According to GGA-PBEsol, the (001) facet of Sc-Ti-In compound Sc5TiIn6 in Immm, no. 71 (19.9 Å slab) has a density of states within about 0.2 eV of the Fermi energy of 0.829 states/eV per atom, a spin polarization around the Fermi energy of 15.26 % and a max. atomic spin moment m_s of 1.149 μ_B.
According to WC, the (0001) facet of iridium zinc germanide IrZn2Ge in P63/mmc, no. 194 (4.1 Å slab) has a density of states within about 0.2 eV of the Fermi energy of 0.239 states/eV per atom.
According to GGA-PBEsol, Nb6AsPS12 in Pm, no. 6 has a calculated energy band gap of 0.00 eV.
At the HSE06 level, a neutral Ge-on-Sn antisite (next to 2 C) in Sn2Si6C5Ge3 in Pm (32-atom cell) shows a density of states within about 0.4 eV of the Fermi energy of 0.122 states/eV per atom.
At the GGA-PBEsol level, the barium strontium calcium oxide Ba4SrCaO6 in C2/m, no. 12 shows a K_0 of 81 GPa.
According to r²SCAN+D3(BJ), a nanosheet of W2S3Te in Cm, no. 8 (2-layer slab) has a cleavage energy E_cl of 0.52 J/m^2.
According to GGA-PBEsol, ZrPt4S5Se5 in Cm, no. 8 has a calculated smallest valence-to-conduction band gap at the same k-point of 0.595 eV.
At the HSE06 level, a neutral vacancy on the O sublattice (V_O) (site 2 of 3) in niobium titanium oxide NbTi3O8 in C2/m, no. 12 (supercell size: 36 atoms, reference: pure elements) (remark: doubtful: it includes the strain energy of another functional's geometry) shows a defect formation enthalpy ΔH_f of 5.52 eV.
According to HSEsol, the Pb5S2Se3 (100) surface in Immm, no. 71 (8.5 Å slab) has a calculated energy band gap of 1.67 eV.
At the HSE06 level, W substituting for Zr in HfZr2TiSi8 in Amm2 (1 in 8) shows an energy of substitution of 2.89 eV.
At the r²SCAN+rVV10 level, a neutral vacancy on the F sublattice (V_F) (site 3 of 3) in Ruddlesden-Popper K3Cu2F7 (supercell size: 24 atoms, reference: pure elements) shows a defect formation enthalpy ΔH_f of 3.68 eV.
According to r²SCAN+rVV10, a neutral Pt vacancy in FeRh2Pt in P4/mmm (32-atom cell, from the pure elements) has a defect formation enthalpy ΔH_f of 2.84 eV.
According to r²SCAN+SOC, the (100) facet of V-Pt-Pd compound VPt2Pd6 in Fmmm, no. 69 (5.8 Å slab) has a WF of 4.86 eV.
According to PET-OMat-S (machine-learned potential), the cesium rubidium selenide CsRbSe6 in P1, no. 1 has a K_0 of 8 GPa.
According to PBEsol+SOC, tetragonal triuranium silicide has a density of states within about 0.2 eV of the Fermi energy of 2.277 states/eV per atom.
At the LDA level, the cesium silver lead bromide Cs2AgPbBr6 in I4/m, no. 87 shows a cell volume per atom of 32.9 Å3/atom.